Fe3NiSb7As [Pm] by PBE → N(E) within ~0.4 eV of EF 0.463 states/eV per atom, DOS spin polarization near EF -22.92 %, maximum atom-resolved spin moment 0.941 μB, enthalpy of mixing ΔH_mix from the P2/m end members Fe3NiSb8 and Fe3NiAs8 17.49 meV atom⁻¹
Au2InGa2 [P6_3/mmc, hexagonal], Cd_{Ga} defect, doped with 25% cadmium by PBEsol+D3(BJ)+SOC → N(E) within ~0.4 eV of EF 0.346 states/eV per atom
CaZn4Pd [Cmmm] by PBE → N(E) within ~0.4 eV of EF 0.410 states/eV per atom, enthalpy of mixing ΔH_mix from the P6/mmm end members CaPd5 and CaZn5 -144.3 meV atom⁻¹
CuRh2S4 [I4_1/amd, tetragonal], S_{i}^{0} defect, periodic cell with 28 atoms by PBEsol (remark: doubtful) → N(E) within ~0.4 eV of EF 0.435 states/eV per atom
Pt4GeSi3 [Pm], In substituting for Si (site 3 of 3), 8.33% In by PBEsol → N(E) within ~0.4 eV of EF 0.254 states/eV per atom
Hf3Si2 [P4/mbm] by r2SCAN → N(E) within ~0.4 eV of EF 0.617 states/eV per atom
LiHg3 [P6_3/mmc, hexagonal], Ag_{Li} defect, +1.2% (0001) epitaxial strain, dopant fraction 1/6 by r2SCAN → N(E) within ~0.4 eV of EF 0.262 states/eV per atom
TiPdSi2 [Pmn2_1, orthorhombic], Ti_{Si}^{0} defect (next to 4 Pd, 4 Si and 3 Ti), periodic cell with 32 atoms by PBE → N(E) within ~0.4 eV of EF 0.496 states/eV per atom
SrCuP [P6_3/mmc, hexagonal] by SCAN → N(E) within ~0.4 eV of EF 0.106 states/eV per atom
Pt3CuAl4 [R3, rhombohedral], Sn_{Al} defect (next to 1 Cu and 6 Pt), doped with 25% tin by r2SCAN+rVV10+SOC → N(E) within ~0.4 eV of EF 0.271 states/eV per atom
V2HfSi [Fm-3m, cubic], v_{Si}^{0} defect, periodic cell with 32 atoms by PBEsol (remark: doubtful: the average over energy may be far from the value at the Fermi level itself, and can even change the other way) → N(E) within ~0.4 eV of EF 1.164 states/eV per atom
Na3AgIn2 [Fd-3m, cubic], V_{Ag}^{0} defect, periodic cell with 24 atoms by LDA → N(E) within ~0.4 eV of EF 0.344 states/eV per atom
TaTi3Si4 [Pmmm, orthorhombic] by r2SCAN → N(E) within ~0.4 eV of EF 0.544 states/eV per atom
B27 titanium monosilicide, V_{Si}^{0} defect, periodic cell with 32 atoms by PBEsol → N(E) within ~0.4 eV of EF 0.551 states/eV per atom
La2Bi [I4/mmm, tetragonal] by PBE → N(E) within ~0.4 eV of EF 1.218 states/eV per atom
PdNiSi [P31m], Ga substituting for Si (next to 3 Ni and 6 Pd), 1 in 9 by optB88-vdW → N(E) within ~0.4 eV of EF 0.278 states/eV per atom
ordered W0.5Mo0.5Al5 [P312, trigonal], V_{Al}^{0} defect (site 3 of 5), periodic cell with 48 atoms by PBE → N(E) within ~0.4 eV of EF 0.252 states/eV per atom
W6Re [P-1, triclinic] by PBEsol → N(E) within ~0.4 eV of EF 0.626 states/eV per atom
C14 HfAl2, Sc_{Hf} defect, on 1 of 12 sublattice sites by vdW-DF-cx → N(E) within ~0.4 eV of EF 0.384 states/eV per atom
LaNi2P2 [I4/mmm], Co substituting for Ni, 1 in 10 by PBE → N(E) within ~0.4 eV of EF 0.524 states/eV per atom, DOS spin polarization near EF -4.40 %, net spin magnetization integrated over the cell 0.393 μB, maximum atom-resolved spin moment 0.368 μB
WSiC2 [P3m1, trigonal], In_{W} defect (site 2 of 2), doped with 12.5% indium by r2SCAN → N(E) within ~0.4 eV of EF 0.323 states/eV per atom
IrRhPt2O8 [Immm, orthorhombic] by PW91 → N(E) within ~0.4 eV of EF 0.566 states/eV per atom, DOS spin polarization near EF -0.19 %, maximum atom-resolved spin moment 0.111 μB
NaLi2TlTe3 [P4/mmm, tetragonal] by PBEsol (remark: doubtful) → N(E) within ~0.4 eV of EF 0.407 states/eV per atom
VCoNiSi3 [R3m], neutral V vacancy (4-fold site), 36-atom cell by r2SCAN → N(E) within ~0.4 eV of EF 0.312 states/eV per atom